We ran DFT (PBEsol) on the band of the torsion of OH bonded to Sn (one mode per cell) at the reacting site before the step Sn-O-H* + HfCl4 → Sn-O-HfCl3* + HCl (earlier: SnCl4 binds at O-H and loses Cl as HCl, then H2O replaces the grafted group's Cl with OH, releasing HCl (three times)) on (101)-oriented alpha-cristobalite SiO₂ with 4.9 Q3 Si-OH surface sites per nm² (1.6 nm² cell) (remark: not checked against measurements; less sure, as it couples to atoms that were held) and found that its infrared intensity per cell for polarization perpendicular to the surface is 1.9 km/mol.
We ran DFT (PBEsol) on the band of the rock of NH2 bonded to two Hf (2 modes per cell) at the reacting site before the step N-H* + MoO2Cl2 → N-MoO2Cl* + HCl on aminated monoclinic HfO2(001), with 3.8 bridging NH2 and 3.8 bridging OH per nm² (1.1 nm² cell) (remark: not checked against measurements) and found that its infrared intensity per cell for polarization perpendicular to the surface is 1.7 km/mol.